Simulation summary

La3Fe2C6 [P21/m]
functional: r2SCAN
average Bader volume of La: 21.0 Å^3
average Bader volume of Fe: 13.9 Å^3
average Bader volume of C: 12.4 Å^3

In2IrSr8 [No. 12]
functional: r2SCAN
average Bader volume of Sr: 26.8 Å^3
average Bader volume of Ir: 63.4 Å^3
average Bader volume of In: 70.1 Å^3

La4As2TeSe [P2/m]
functional: r2SCAN+rVV10
average Bader volume of La: 23.6 Å^3
average Bader volume of As: 35.3 Å^3
average Bader volume of Te: 41.1 Å^3
average Bader volume of Se: 35.5 Å^3

Rh2GdB2C [No. 139]
functional: r2SCAN
average Bader volume of Gd: 15.7 Å^3
average Bader volume of Rh: 16.3 Å^3
average Bader volume of B: 5.5 Å^3
average Bader volume of C: 14.9 Å^3

C12H8N2O6U [No. 9]
functional: r2SCAN+rVV10
average Bader volume of N: 13.2 Å^3
average Bader volume of H: 6.0 Å^3
average Bader volume of U: 15.0 Å^3
average Bader volume of C: 9.4 Å^3
average Bader volume of O: 16.7 Å^3

C3H6N2O4 [No. 14]
functional: r2SCAN+rVV10
average Bader volume of C: 7.1 Å^3
average Bader volume of H: 5.5 Å^3
average Bader volume of O: 14.5 Å^3
average Bader volume of N: 8.7 Å^3

Sc3PSe2 [No. 12]
functional: r2SCAN
average Bader volume of Sc: 11.1 Å^3
average Bader volume of P: 27.6 Å^3
average Bader volume of Se: 29.2 Å^3

ReBa2RbO6 [No. 14]
functional: r2SCAN
average Bader volume of Rb: 22.9 Å^3
average Bader volume of Ba: 24.7 Å^3
average Bader volume of Re: 8.6 Å^3
average Bader volume of O: 15.1 Å^3

InPt2Mg2 [No. 127]
functional: r2SCAN
average Bader volume of Mg: 5.4 Å^3
average Bader volume of Pt: 28.0 Å^3
average Bader volume of In: 20.8 Å^3

Zn8Rh4Ca [No. 139]
functional: r2SCAN
average Bader volume of Ca: 12.9 Å^3
average Bader volume of Rh: 18.8 Å^3
average Bader volume of Zn: 14.1 Å^3

Zn8LaCa3 [No. 156]
functional: r2SCAN
average Bader volume of Ca: 14.6 Å^3
average Bader volume of La: 24.1 Å^3
average Bader volume of Zn: 21.4 Å^3

Al2AuHf2 [No. 12]
functional: r2SCAN
average Bader volume of Hf: 16.7 Å^3
average Bader volume of Au: 29.6 Å^3
average Bader volume of Al: 15.0 Å^3

IrTi2 [No. 63]
functional: r2SCAN
average Bader volume of Ti: 11.3 Å^3
average Bader volume of Ir: 23.1 Å^3

Sn4AgPd3Ca2 [No. 115]
functional: r2SCAN
average Bader volume of Ca: 15.4 Å^3
average Bader volume of Pd: 24.7 Å^3
average Bader volume of Ag: 22.5 Å^3
average Bader volume of Sn: 24.9 Å^3

Bi3Ba8Sb2 [No. 65]
functional: r2SCAN+rVV10
average Bader volume of Ba: 34.6 Å^3
average Bader volume of Bi: 60.0 Å^3
average Bader volume of Sb: 69.6 Å^3

Ir2Rh6Ni [No. 2]
functional: r2SCAN
average Bader volume of Ni: 10.2 Å^3
average Bader volume of Rh: 13.6 Å^3
average Bader volume of Ir: 15.3 Å^3

KIn2GaBr4 [P2/m]
functional: r2SCAN+rVV10
average Bader volume of K: 21.0 Å^3
average Bader volume of In: 31.6 Å^3
average Bader volume of Ga: 25.3 Å^3
average Bader volume of Br: 40.3 Å^3

Zn7IrLa2 [No. 115]
functional: r2SCAN
average Bader volume of La: 22.6 Å^3
average Bader volume of Ir: 24.3 Å^3
average Bader volume of Zn: 17.3 Å^3

PbPdNa2 [No. 12]
functional: r2SCAN
average Bader volume of Na: 11.7 Å^3
average Bader volume of Pd: 31.1 Å^3
average Bader volume of Pb: 47.6 Å^3

Pd13In3 [Amm2]
functional: r2SCAN
average Bader volume of Pd: 16.0 Å^3
average Bader volume of In: 14.5 Å^3

Ir4YSr [No. 216]
functional: r2SCAN
average Bader volume of Sr: 15.2 Å^3
average Bader volume of Y: 14.3 Å^3
average Bader volume of Ir: 20.2 Å^3

InPt5Mg2 [No. 55]
functional: r2SCAN
average Bader volume of Mg: 5.1 Å^3
average Bader volume of Pt: 20.3 Å^3
average Bader volume of In: 14.8 Å^3

CdCu2GeTe2Se2 [No. 42]
functional: r2SCAN+rVV10
average Bader volume of Cu: 16.1 Å^3
average Bader volume of Cd: 22.6 Å^3
average Bader volume of Ge: 18.8 Å^3
average Bader volume of Te: 35.6 Å^3
average Bader volume of Se: 29.2 Å^3

C7H8O3S [No. 19]
functional: r2SCAN+rVV10
average Bader volume of C: 8.7 Å^3
average Bader volume of H: 5.6 Å^3
average Bader volume of O: 14.5 Å^3
average Bader volume of S: 25.1 Å^3